Computed values

1. low-density non-crystalline InGaZnO4 (mass density 4.75 g/cm³), Ga atom (neighbours O at 1.81, 1.86, 1.87 and 1.88 Å; nearest metal Zn at 3.00 Å; 4.55 Å from the defect) at an O vacancy (charge +1; the missing O was bonded to 2 In and 1 Zn; nearest metals In at 2.1 Å, Zn at 2.4 Å, Zn at 2.8 Å, Zn at 3.7 Å and Ga at 4.0 Å): r²SCAN (remark: a learned potential made the glass; this form is never the stable one in HSE06) atomic s spin population ρs in the PAW sphere 0.004 electrons, p-projected spin density integrated over the atomic PAW sphere 0.006 electrons, atomic d spin population ρd within the PAW radius 0.002 electrons
2. amorphous In-Ga-Zn-O (In:Ga:Zn = 1:2:1), Zn atom (neighbours O at 1.90, 1.93, 2.01 and 2.13 Å; nearest metal Ga at 2.96 Å; 6.19 Å from the defect) at an O vacancy holding one H (charge 0; as H on metal; the missing O was bonded to 1 In and 2 Ga; nearest metals Ga at 1.8 Å, Ga at 2.3 Å, Ga at 3.1 Å, In at 3.4 Å and Ga at 3.5 Å): HSE06 on r2SCAN geometries (remark: a learned potential made the glass; this form is never the stable one in HSE06) atomic s spin population ρs in the PAW sphere 0.003 electrons, p-projected spin density integrated over the atomic PAW sphere 0.003 electrons, atomic d spin population ρd within the PAW radius 0.002 electrons